Within rev-vdW-DF2//r²SCAN+rVV10, the etch step *Ga + *OH + HCl(g) + H2O(g) → *Ga-Cl + H2O(g) + H2O(g) (HCl turning OH into H2O, with H2O as the proton's relay) on GaAs(110) passivated by one OH on each outermost Ga and one H on each outermost As (simulation cell with a 1.35 nm² cross-section parallel to the surface) (remark: not checked against measurements; the surface is metastable, as it has a lower form) is found to have a coadsorption energy of the two molecules before reaction (negative = bound) of -1.08 eV, a net reaction energy including product desorption, relative to the separated reactants of -0.52 eV, an energy of reaction at the most favorable site found, from isolated reactants to desorbed products of -0.77 eV and a reaction energy before product desorption, relative to the separated reactants of -1.77 eV.